HSE gives a carbon dangling bond back-bonded to three silicon atoms near the interface of SiO2 on the polar basal faces of 4H-SiC (model #4) (1.0 Å into the 4H-SiC from interface 2, the C face, (000-1), of 4H-SiC against SiO2) (remark: one site in one model) a net spin moment (charge state 0) of 1 μB, a length of the C atom's shortest bond, to Si (charge state 0) of 1.834 Å, an intrinsic atomic orbital (IAO) charge of the C atom (charge state 0) of -0.84 e and a largest Hirshfeld spin of one atom, on C (charge state 0) of 0.59 μB. HSE gives substitutional defect Os_Pt in an unsupported 1T-PtSe2 sheet one monolayer thick (remark: such sites, shapes and spins missed their lab check) a net spin moment (charge +1) of 3 μB, a distance from the Os atom to its nearest neighbour, Se (charge +1) of 2.47 Å, a Bader charge of the Os atom (charge +1) of 0.77 e, a net spin moment (charge 0) of 2 μB, a distance from the Os atom to its nearest neighbour, Se (charge 0) of 2.49 Å and a Bader charge of the Os atom (charge 0) of 0.72 e. HSE gives a Si dangling bond (backed by three Si) with added H near the interface of HfO2 on Si(001) (0.6 Å into the Si from interface 1, the upper (001) face of Si against HfO2) (remark: one site in one model) a net spin moment (charge state 0) of 0.00 μB. HSE gives interstitial H near the interface of SiO2 on Si(001) (model 3) (5.6 Å into the amorphous SiO2 from interface 1, bonded to 1 O at charge +1, bonded to 1 Si at charge -1) (remark: one site in one model) a net spin moment (charge state +1) of 0.00 μB, a length of the H atom's shortest bond, to O (charge state +1) of 1.049 Å and an intrinsic atomic orbital (IAO) charge of the H atom (charge state +1) of 0.39 e. HSE predicts that an O vacancy with added NH near the interface of amorphous SiO2 on amorphous InGaZnO4 (model 2) (0.5 Å into the amorphous InGaZnO4 from interface 1) (remark: one site in one model; the passivant doesn't stay bonded at the defect) has a net spin moment (charge state +2) of 0.00 μB. HSE predicts that substitutional defect Al_S in an unsupported 1T-SnS2 sheet one monolayer thick (remark: the same atoms are lower as another defect; such sites, shapes and spins missed their lab check) has a net spin moment (charge 0) of 1 μB, a distance from the Al atom to its nearest neighbour, S (charge 0) of 2.38 Å, a Bader charge of the Al atom (charge 0) of 1.21 e, a net spin moment (charge -1) of 0.0 μB, a distance from the Al atom to its nearest neighbour, S (charge -1) of 2.46 Å and a height of the Al atom above the sheet's outer atomic plane (charge -1) of 1.00 Å. HSE gives H_i near the a-ZrO2/a-Al2O3 interface (0.6 Å into the amorphous Al2O3 from interface 1, bonded to 1 O at charge +1, bonded to 1 Al + 1 Zr at charge -1) (remark: one site in one model) a net spin moment (charge state -1) of 0.00 μB, a length of the H atom's shortest bond, to Al (charge state -1) of 1.705 Å and an intrinsic atomic orbital (IAO) charge of the H atom (charge state -1) of -0.22 e. HSE gives an O vacancy with 2 neighboring O replaced by 2 N, near the a-Al2O3/a-InGaZnO4 interface (0.7 Å into the amorphous InGaZnO4 from interface 2) (remark: one site in one model) a net spin moment (charge state +3) of 1 μB and a largest Hirshfeld spin of one atom, on N (charge state +3) of 0.43 μB. HSE gives Zr-for-W substitution in a freestanding 2H-phase WS2 monolayer (remark: the spin is unsure; such sites, shapes and spins missed their lab check) a net spin moment (charge +1) of 1 μB. HSE gives Zn_Al point defect close to the interface of amorphous Al2O3 on amorphous InGaZn4O7 (0.4 Å into the amorphous InGaZn4O7 from interface 1, at a site bonded to 5 O) (remark: one site in one model) a net spin moment (charge state -1) of 0.00 μB, a length of the Zn atom's shortest bond, to O (charge state -1) of 1.888 Å and an intrinsic atomic orbital (IAO) charge of the Zn atom (charge state -1) of 1.52 e. HSE predicts that O_i near the a-HfO2/a-InGaZn4O7 interface (2.8 Å into the amorphous InGaZn4O7 from interface 1, bonded to 1 In + 1 O + 1 Zn at charge +1, bonded to 1 Ga + 3 Zn at charge -2) (remark: one site in one model; the defect moves or rebonds away from this site; its depth differs with its charge) has a net spin moment (charge state -1) of 1 μB, a length of the O atom's shortest bond, to Ga (charge state -1) of 1.793 Å, an intrinsic atomic orbital (IAO) charge of the O atom (charge state -1) of -1.14 e and a largest Hirshfeld spin of one atom, on O (charge state -1) of 0.77 μB. HSE gives a near-interface N dangling bond back-bonded to two Ga and one Al for Si3N4 on polar Al0.25Ga0.75N faces (1.0 Å into the Al0.25Ga0.75N from interface 2, the N face, (000-1), of Al0.25Ga0.75N against Si3N4) (remark: one site in one model; the defect moves or rebonds away from this site) a net spin moment (charge state -1) of 0.00 μB, a length of the N atom's shortest bond, to Si (charge state -1) of 1.866 Å and an intrinsic atomic orbital (IAO) charge of the N atom (charge state -1) of -0.94 e. HSE predicts that Sb-for-W substitution in a freestanding 2H-phase WSe2 monolayer (remark: such sites, shapes and spins missed their lab check) has a net spin moment (charge -2) of 1 μB, a distance from the Sb atom to its nearest neighbour, Se (charge -2) of 2.68 Å and a Bader charge of the Sb atom (charge -2) of 1.19 e. HSE predicts that the •Ge≡Ge3 defect near the Al2O3/Ge(001) interface (0.3 Å into the Ge from interface 1, the upper (001) face of Ge against Al2O3) (remark: one site in one model) has a net spin moment (charge state +1) of 0.00 μB, a length of the Ge atom's shortest bond, to O (charge state +1) of 1.844 Å and an intrinsic atomic orbital (IAO) charge of the Ge atom (charge state +1) of 0.55 e. HSE gives missing O atom with H added, near the boundary of amorphous HfO2 on amorphous In3GaZn2O8 (2.9 Å into the amorphous In3GaZn2O8 from interface 1) (remark: one site in one model) a net spin moment (charge state +1) of 0.00 μB, a length of the H atom's shortest bond, to In (charge state +1) of 1.834 Å and an intrinsic atomic orbital (IAO) charge of the H atom (charge state +1) of -0.23 e. HSE gives vacant N site near the boundary between Al2O3 and GaN(0001) (6.1 Å into the GaN from interface 2, the N face, (000-1), of GaN against Al2O3, at a site bonded to 4 Ga) (remark: one site in one model) a net spin moment (charge state 0) of 1 μB, a shortest distance across the vacancy, Ga-Ga (charge state 0) of 2.90 Å and a largest Hirshfeld spin of one atom, on Ga (charge state 0) of 0.15 μB. HSE gives single Al adatom on a freestanding 1T-HfSe2 monolayer (remark: such sites, shapes and spins missed their lab check) a net spin moment (charge +2) of 1 μB, a distance from the Al atom to its nearest neighbour, Se (charge +2) of 2.47 Å, a height of the Al atom above the sheet's outer atomic plane (charge +2) of 1.26 Å, a Bader charge of the Al atom (charge +2) of 1.55 e, a net spin moment (charge +1) of 0.0 μB and a distance from the Al atom to its nearest neighbour, Se (charge +1) of 2.78 Å. HSE gives the hydrogen interstitial (H_i) in the vicinity of the interface between HfO2/SiO2 and Si0.5Ge0.5(001) coherently strained to silicon (6.7 Å into the Si0.5Ge0.5 from interface 1, the upper (001) face of Si0.5Ge0.5 against SiO2, bonded to 1 Ge + 1 Si at charge +1, bonded to 1 Si at charge -1) (remark: one site in one model; its depth differs with its charge) a net spin moment (charge state +1) of 0.00 μB, a length of the H atom's shortest bond, to Si (charge state +1) of 1.58 Å and an intrinsic atomic orbital (IAO) charge of the H atom (charge state +1) of -0.11 e. HSE gives the Mo_S defect in freestanding single-layer 2H-MoS2 at −2% biaxial strain (remark: such sites, shapes and spins missed their lab check) a net spin moment (charge +1) of 1 μB, a net spin moment (charge 0) of 2 μB and a net spin moment (charge -1) of 3 μB. HSE gives an N dangling bond (backed by three Ga) near the interface of SiO2 on GaN(1-100) (0.9 Å into the GaN from interface 2) (remark: one site in one model) a net spin moment (charge state -1) of 0.00 μB, a length of the N atom's shortest bond, to Ga (charge state -1) of 1.846 Å and an intrinsic atomic orbital (IAO) charge of the N atom (charge state -1) of -0.92 e. HSE predicts that an O vacancy near the interface of amorphous Al2O3 on amorphous In3GaZn2O8 (1.4 Å into the amorphous Al2O3 from interface 2, at a site bonded to 3 Al) (remark: one site in one model) has a net spin moment (charge state +1) of 1 μB, a shortest distance across the vacancy, Al-Al (charge state +1) of 2.90 Å and a largest Hirshfeld spin of one atom, on Al (charge state +1) of 0.34 μB. HSE gives substitutional Ge on the Se site in a freestanding puckered GeSe monolayer (remark: the same atoms are lower as another defect; such sites, shapes and spins missed their lab check) a net spin moment (charge +2) of 0.0 μB, a net spin moment (charge +1) of 1 μB, a net spin moment (charge 0) of 0.0 μB, a net spin moment (charge -1) of 1 μB and a net spin moment (charge -2) of 0.0 μB. HSE predicts that O_i near the a-HfO2/a-InGaZnO4 interface (1.8 Å into the amorphous HfO2 from interface 1, bonded to 3 Hf at charge +2, bonded to 1 Ga + 2 Hf + 1 In at charge -2) (remark: one site in one model; the defect moves or rebonds away from this site) has a net spin moment (charge state +1) of 1 μB, a length of the O atom's shortest bond, to Hf (charge state +1) of 2.034 Å, an intrinsic atomic orbital (IAO) charge of the O atom (charge state +1) of -0.78 e and a largest Hirshfeld spin of one atom, on O (charge state +1) of 0.82 μB. HSE gives H_i near the a-HfO2/a-InGa3Zn2O8 interface (1.4 Å into the amorphous InGa3Zn2O8 from interface 1, bonded to 1 O at charge +1, bonded to 1 In + 1 Zn at charge -1) (remark: one site in one model) a net spin moment (charge state +1) of 0.00 μB, a length of the H atom's shortest bond, to O (charge state +1) of 0.971 Å and an intrinsic atomic orbital (IAO) charge of the H atom (charge state +1) of 0.37 e.